{"formula": "tungsten titanium silicide WTiSi2", "sg": "#31", "case": "(010) plane strained biaxially by -3.6%", "xc": "r²SCAN", "longest distance from W to its first shell of neighbours [Å]": 2.562, "strain normal to the (010) plane [%]": 3.941}
{"formula": "intermetallic PdAu", "sg": "#74", "xc": "GGA-PBEsol", "remark": "doubtful: the k-mesh, or the interpolation on it, may be too coarse", "density of states within about 0.4 eV of the Fermi level [states/eV per atom]": 0.878}
{"formula": "intermetallic MnFe14Al", "sg": "#65", "case": "uniaxially strained by +1% along [001]", "xc": "r²SCAN", "density of states within about 0.4 eV of the Fermi level [states/eV per atom]": 0.739, "spin polarisation near the Fermi level [%]": -16.37, "largest spin moment on one atom [μB]": 2.594}
{"formula": "Ir8 S7 Te5", "sg": "#1", "case": "(001) plane strained biaxially by +2.4%", "xc": "PET-MAD-S 1.6 (machine-learned potential)", "energy relative to the unstrained cell [meV/atom]": 19.60, "mean in-plane stress, positive in tension [GPa]": 6.544}
{"formula": "intermetallic AuCu4Mg3Zn", "sg": "#42", "xc": "r²SCAN", "volume [Å³/atom]": 14.7}
{"formula": "Ga4 S1 Se3", "sg": "#186", "xc": "SOGGA11-X", "computed smallest direct gap [eV]": 3.609}
{"formula": "RbVN2", "sg": "Fd-3m", "xc": "LDA", "remark": "doubtful", "hole mass (harmonic mean over directions) [m_e]": 0.255}
{"formula": "Al1 As2 In2 N1", "sg": "#164", "xc": "GGA-PBEsol", "formation energy [eV/atom]": 0.07}
{"formula": "intermetallic SrAu3Pb", "sg": "#129", "xc": "SevenNet-0 (machine-learned potential)", "lowest optical phonon at the zone centre (negative if imaginary) [cm⁻¹]": -40.47}
{"formula": "barium copper titanium sulfide BaCu2TiS4", "sg": "#23", "xc": "r²SCAN", "formation energy [eV/atom]": -1.29}
{"formula": "As1 Ba2 Bi2 Ca2 P1 Zn2", "sg": "#8", "case": "at 3 GPa", "xc": "HSE", "volume [Å³/atom]": 27.8}
{"formula": "massicot (PbO)", "case": "uniaxially strained by -1% along [010]", "xc": "AK13", "onset of strong absorption (10 per μm) [eV]": 3.509, "reflectance at 589 nm [%]": 18.16, "refractive index at 589 nm": 2.485, "extinction coefficient at 589 nm": 0.000, "refractive index at 193 nm": 2.054, "extinction coefficient at 193 nm": 1.415, "measured": "unstrained PbO (massicot, Pbcm): refractive index = 2.61 (at 589 nm)"}
{"formula": "antiperovskite Ti3InN", "case": "(001) plane strained biaxially by +1%", "xc": "PET-OMat-S (machine-learned potential)", "energy relative to the unstrained cell [meV/atom]": 1.184, "mean in-plane stress, positive in tension [GPa]": 1.302}
{"formula": "sodium scandium ruthenium hydride NaScRuH6", "sg": "#216", "xc": "GGA-PBEsol", "density [g/cm³]": 3.898, "mean distance to the nearest neighbour [Å]": 1.842, "lattice constant a [Å]": 6.682, "mean distance from the Sc site to its 12 nearest neighbours [Å]": 2.362}
{"formula": "intermetallic Hf6ZnBi2", "sg": "#189", "xc": "mBEEF", "formation energy [eV/atom]": -0.23}
{"formula": "Cs3Rb2CuBiSb", "sg": "R3m", "xc": "GW (G₀W₀@HSE06)", "computed band gap [eV]": 1.67}
{"formula": "intermetallic CsZn4Bi3", "sg": "#123", "xc": "optB86b-vdW", "remark": "doubtful", "density of states within about 0.2 eV of the Fermi level [states/eV per atom]": 0.124}
{"formula": "C2HgN2", "sg": "I-42d", "case": "+4.5% shear strain between [110] and [001]", "xc": "HSE06+D3", "mean distance to the nearest neighbour [Å]": 1.332, "shortest distance from N to its first shell of neighbours [Å]": 1.155, "longest distance from N to its first shell of neighbours [Å]": 1.156}
{"formula": "Cd1 S2 Se4 Zn5", "sg": "#1", "xc": "revM11", "computed smallest direct gap [eV]": 7.077}
{"formula": "intermetallic Sc4Ru2NiGa", "sg": "#166", "xc": "HSE", "computed band gap [eV]": 0.00}
{"formula": "magnesium titanium oxide Mg6TiO8", "sg": "#225", "case": "uniaxially strained by -1% along [001]", "xc": "CAM-B3LYP", "computed band gap [eV]": 8.78}
{"formula": "intermetallic Ti6ZnSn", "sg": "#123", "case": "uniaxially strained by -1% along [001]", "xc": "r²SCAN", "computed band gap [eV]": 0.00}
{"formula": "hafnium titanium vanadium telluride HfTiVTe6", "sg": "#156", "xc": "MS-PBEl", "computed band gap [eV]": 0.00}
{"formula": "cerium iridium palladium silicide Ce2Ir3PdSi4", "sg": "#115", "xc": "HSEsol", "computed band gap [eV]": 0.00}